Simulation summary

At the DFT (r2SCAN) level, neutral Vac(Ga) (3-fold site) in SrGa6 (P4/mmm, no. 123) (28-atom cell, Ga-rich growth conditions) (remark: doubtful: it includes the strain energy of another functional's geometry) shows a defect formation energy of 1.2 eV.
According to PET-OMat-S (machine-learned potential), ZrNbBi (Fmmm) has a shear modulus (Hill average) of 16.53 GPa, a Young's modulus (Hill average) of 46.99 GPa, a Poisson's ratio (Hill average) of 0.422, a longitudinal speed of sound in a polycrystal of 3.580 km/s, a transverse speed of sound in a polycrystal of 1.318 km/s and an elastic Debye temperature of 157.0 K.